First-principles data

| Formula | Space group | System | Theory | Remark | Result |
|---|---|---|---|---|---|
| K3FeAs2 | Ibam, orthorhombic | - | r²SCAN with spin–orbit coupling | - | Fe orbital moment for magnetization along the b axis 0.066 μB; iron orbital moment m_orb for S ∥ a 0.063 μB |
| SrIr3Zn2 | P6/mmm, hexagonal | - | r2SCAN meta-GGA | - | Pugh's ratio B/G 4.81 |
| double perovskite La2ZnPtO6 | - | Va(Pt)^0 defect, Pt-rich conditions | r2SCAN meta-GGA | ends as Zn on Pt's site beside a vacancy of Zn | ΔEf 4.20 eV |
| MgO(001) (rock salt type)–Ga(010) interface | - | - | r²SCAN+rVV10 with HSE06 band edges | - | n-type SBH 3.53 eV |
| Y3Mn2N6 | I4/mmm | - | r²SCAN with spin–orbit coupling | - | m_orb(Mn) for M ∥ c -0.011 μB; manganese orbital moment m_orb for S ∥ a -0.009 μB |
| amorphous Nb2O5 on monolayer WSe2 | - | - | r2SCAN meta-GGA | a learned potential made the glass; this method failed its lab check | dielectric layer mass density 3.874 g/cm³; high-frequency dielectric constant of the insulator 4.144 |
| CuAuNb2S4 | P-3m1, trigonal | 197Au Mössbauer parameters | r2SCAN meta-GGA | - | electric quadrupole splitting at the gold nucleus -4.31 mm/s; Vzz at the Au nucleus -40.7 ×10²¹ V/m²; EFG asymmetry (Au) 0.00 |
| Cr2TiS4 | C2/m | - | r²SCAN with spin–orbit coupling | - | anisotropy constant K 0.017 MJ/m³; magnetic anisotropy ΔE 0.0044 meV per magnetic atom; anisotropy field Ba 0.058 T; magnetic hardness parameter √(K/(μ₀M_s²)) 0.20; theoretical limit of the magnetic energy product (BH)_max 32 kJ/m³ |